Computed values

r²SCAN gives LaB2C6 (space group Pmmm, No. 47) a density of 3.78 g/cm³, an energy above competing phases of 122 meV/atom, a cohesive energy of 7.05 eV/atom and a states at Fermi level of 0.21 per eV per atom.